DFT results

At the r²SCAN level, CoYGe [Pnma] shows a theoretical density of 6.83 g/cm^3, a ΔE vs. competing phases of 26 meV/atom, a crystal binding energy relative to isolated atoms of 4.87 eV atom⁻¹ and a Fermi-level density of states of 0.46 per eV per atom. According to r²SCAN, Ho2NiSi [P21/m] has a theoretical density of 8.31 g/cm^3, a ΔE vs. competing phases of 30 meV/atom and a Fermi-level density of states of 0.32 per eV per atom. According to r²SCAN, Ag4TeSe2 [P1] has a theoretical density of 7.25 g/cm^3, a ΔE vs. competing phases of 38 meV/atom and a crystal binding energy relative to isolated atoms of 2.76 eV atom⁻¹. According to r2SCAN+rVV10, InAsSe [Pnma] has a theoretical density of 5.19 g/cm^3, a ΔE vs. competing phases of 47 meV/atom and a crystal binding energy relative to isolated atoms of 3.21 eV atom⁻¹. At the r²SCAN level, NbNi4 [I4/m] shows a theoretical density of 9.28 g/cm^3, a ΔE vs. competing phases of 55 meV/atom, a crystal binding energy relative to isolated atoms of 5.16 eV atom⁻¹ and a Fermi-level density of states of 1.13 per eV per atom. According to r2SCAN+rVV10, AlZn2NaS4 [I-42m] has a theoretical density of 3.08 g/cm^3, a ΔE vs. competing phases of 57 meV/atom and a crystal binding energy relative to isolated atoms of 3.71 eV atom⁻¹. According to r²SCAN, ZrK2Se3 [Cmc21] has a theoretical density of 3.42 g/cm^3, a ΔE vs. competing phases of 6 meV/atom and a crystal binding energy relative to isolated atoms of 4.08 eV atom⁻¹. According to r²SCAN, Sc4GaS3 [P63/mmc] has a theoretical density of 3.87 g/cm^3, a ΔE vs. competing phases of 53 meV/atom, a crystal binding energy relative to isolated atoms of 5.20 eV atom⁻¹ and a Fermi-level density of states of 0.49 per eV per atom.